Calculated properties

At the r2SCAN level, Ba2Ti6O11N2 [Cm, no. 8] shows a closest Ti–O contact distance of 1.77 Å, a closest Ti–N contact distance of 1.83 Å and a closest Ba–O contact distance of 2.72 Å. According to r2SCAN, Sc4Cu2AgZn [R-3m] has a closest Sc–Cu contact distance of 2.80 Å, a closest Sc–Zn contact distance of 2.83 Å and a closest Sc–Ag contact distance of 2.88 Å. According to r2SCAN+rVV10, Fr2LiAcBr6 [Fm-3m, no. 225] has a closest Li–Br contact distance of 2.70 Å, a closest Ac–Br contact distance of 2.99 Å and a closest Fr–Br contact distance of 4.03 Å. At the r2SCAN level, Ba6La2Ga4O15 [Cc, no. 9] shows a closest Ga–O contact distance of 1.81 Å, a closest La–O contact distance of 2.39 Å and a closest Ba–O contact distance of 2.55 Å. According to r2SCAN, CaFeIn4 [Pmma, no. 51] has a closest Fe–In contact distance of 2.62 Å and a closest Ca–Fe contact distance of 3.16 Å. According to r2SCAN+rVV10, LiIn3As2Se2 [P-4m2] has a closest Li–Se contact distance of 2.53 Å and a closest In–As contact distance of 2.62 Å. According to r2SCAN, Sc4PtAu3 [Pmmm] has a closest Sc–Pt contact distance of 2.84 Å and a closest Sc–Au contact distance of 2.89 Å. According to r2SCAN, TaNb5Sb2 [P-4m2, no. 115] has a NN Nb–Nb separation of 2.63 Å, a closest Ta–Nb contact distance of 2.64 Å and a closest Nb–Sb contact distance of 2.95 Å. According to r2SCAN, Bi3GaO6 [P21/c, no. 14] has a closest Ga–O contact distance of 2.00 Å and a closest Bi–O contact distance of 2.19 Å. At the r2SCAN level, MnIr5Ga4 [P4/mmm] shows a closest Ir–Ga contact distance of 2.57 Å and a closest Mn–Ir contact distance of 2.66 Å. According to r2SCAN+rVV10, C13H20BrNO2 [P-1, no. 2] has a closest H–O contact distance of 0.98 Å, a closest C–H contact distance of 1.08 Å, a closest C–O contact distance of 1.22 Å, a NN C–C separation of 1.39 Å, a closest C–N contact distance of 1.50 Å and a closest H–Br contact distance of 2.29 Å. According to r2SCAN, Ca2FeB10 [Pbam, no. 55] has a NN B–B separation of 1.68 Å, a closest Fe–B contact distance of 2.10 Å and a closest Ca–B contact distance of 2.88 Å.